Computed values

Compound  Symmetry  Functional  Modulus of rigidity (Hill average) [GPa]  E_VRH [GPa]  Second-order elastic constant C11 [GPa]  Second-order elastic constant C12 [GPa]  Second-order elastic constant C13 [GPa]  Second-order elastic constant C33 [GPa]
MgCd3Hg2Se6  P3m1  DFT (PBEsol)  14.24  39.06  70.96  44.25  36.53  78.92
InBaLiSb2  I-4m2, no. 119  MACE-MPA-0 (machine-learned potential)  10.69  28.39  52.19  14.52  18.34  40.54
Sn2NaAgF6  R3, no. 146  SevenNet-0 (machine-learned potential)  4.36  12.16  41.72  31.18  10.82  16.55
Al3IrMg2  R-3m, no. 166  SevenNet-l3i5 (machine-learned potential)  36.91  98.75  131.6  70.14  83.37  201.7
SnPb2Se3  P-3m1, no. 164  DFT (PBEsol)  30.96  77.97  93.30  26.36  42.04  78.24
HgAu2SiTe4  I-42m, no. 121  DFT (PBEsol)  15.69  42.97  68.97  47.40  49.62  62.34
ordered GaAs0.5Sb0.5  P3m1, no. 156  PET-OMAD-S (machine-learned potential)  29.61  74.63  92.17  34.30  24.43  116.9
Al3NiPtCuZr3  P-6, no. 174  MACE-MPA-0 (machine-learned potential)  49.23  131.1  189.1  86.06  116.5  154.2